Calculated properties

According to r²SCAN+rVV10, ZrO₂ (100) [Pca2₁] with an AgTaF₆ (001) [P4₂/mcm] overlayer has an interfacial work of separation of 1.58 J m-2, a shortest distance across the interface of 1.94 Å and an interfacial dipole shift of -0.188 eV.
At the r²SCAN+rVV10 level, CaMg₂N₂ (0001) [P-3m1] with a Mg₄Nb₂O₉ (0001) [P-3c1] overlayer shows an interfacial work of separation of 1.04 J m-2, a shortest distance across the interface of 2.08 Å and an interfacial dipole shift of -0.151 eV.